Crystal  Symmetry  System  Theory  Remark  Result
Mg3Sc4Rh  P4/mmm  (110) surface, 6.9 Å film  GGA-PBEsol  -  work function 3.5 eV
NbVO5  P21/m  -  MS1  doubtful: it includes the strain energy of another functional's geometry  formation energy -2.5 eV per atom
Ni1 Ti3  P63/mmc, no. 194  -  LDA  -  density of states within about 0.4 eV of the Fermi level 1.470 states/eV per atom
TiNiAl2  P3m1  (11-20) surface, 8.4 Å film  EAM (force field)  -  surface energy 1.3 J/m²
(001) Ba2 F6 Pb1 surface  Immm, no. 71  12.8 Å thick layer  PBEsol+D3(BJ)  -  electron affinity 0.7 eV
(10-10) Cu5 In4 Ni3 surface  P-3m1, no. 164  11.1 Å thick layer  PET-OMat-S (machine-learned potential)  -  surface energy 1.1 J/m²
(11-20) Ba2 Cd1 O2 S2 Zn1 surface  P3m1, no. 156  6.1 Å thick layer  PBEsol+D3(BJ)  doubtful: it includes the strain energy of another functional's geometry  surface energy 0.9 J/m²
α-cesium tetraiodocadmate  P21/m, no. 11  -  sX-LDA  -  calculated widest gap near the Fermi level 3.402 eV; calculated gap between filled and empty levels 3.402 eV
C5 Nb1 Si3 W1  P3m1, no. 156  point defect Ta_Nb, 1 of 4 replaced  PET-OMat-S (machine-learned potential)  -  substitution energy -0.2 eV
(010) Al4 Co1 Cu5 surface  C2/m, no. 12  4.0 Å thick layer  EAM (force field)  -  surface energy 1.3 J/m²
(110) N4 Nb2 Ta1 Ti1 surface  P4mm, no. 99  4.3 Å thick layer  GGA-PBEsol  -  surface energy 1.4 J/m²
(11-20) Mo1 Ta3 W2 surface  P3m1, no. 156  9.1 Å thick layer  EAM (force field)  -  surface energy 2.2 J/m²
(10-10) Hf1 Mg2 Pt3 surface  P-3m1, no. 164  7.9 Å thick layer  r²SCAN+D3(BJ)-ATM  -  surface energy 1.8 J/m²
(110) chalcopyrite copper gallium selenide surface  -  4.0 Å thick layer  GGA-PBEsol  -  ionization potential 5.6 eV
Tl2BiAsTe4  P2/m  Sn substituting for As, 1 in 4  r²SCAN  -  lattice constant a 7.683 Å; lattice constant b 4.431 Å; lattice constant c 8.318 Å; mean distance from the doped site to its 6 nearest neighbours 3.128 Å; change in volume per atom 0.625 %
(110) Ru1 Ta4 W1 surface  P4/mmm, no. 123  4.5 Å thick layer  r²SCAN  -  density of states within about 0.2 eV of the Fermi level 1.289 states/eV per atom
Ag1 Pd5  P4/mmm, no. 123  -  HISS  -  calculated band gap 0.0 eV
Rb2KCu3As2  R-3m  neutral Cu vacancy, 32-atom cell  r²SCAN  -  net spin moment of the cell 1 μB; largest spin moment on one atom 0.134 μB
Cu1 Ir1 S2  P21/m, no. 11  -  GGA-PBEsol  without LO-TO splitting  highest zone-center phonon frequency 441 cm⁻¹
BaAu3Si  I4mm  (100) surface, 7.0 Å film  GGA-PBEsol  -  work function 3.6 eV
zinc tungstate  P2/c, no. 13  point defect As_O (2-fold site), 1 of 16 replaced  HSE  doubtful: it relaxed to a cell whose proportions differ from the given one's by over 8%  calculated widest gap near the Fermi level 1.957 eV; calculated gap between filled and empty levels 1.957 eV; net spin moment of the cell 1 μB; largest spin moment on one atom 0.382 μB
Cs2Li2TiO4  P-1  -  PBEsol+U  -  calculated widest gap near the Fermi level 4.050 eV; calculated gap between filled and empty levels 4.050 eV
(110) Co1 Rh1 Ti1 Zn1 surface  F-43m, no. 216  4.2 Å thick layer  HSE  doubtful  work function 4.5 eV
Au1 K1 Rb1 Sb1  P21/m, no. 11  point defect Ba_Rb, 1 of 8 replaced  r²SCAN  -  substitution energy 0.0 eV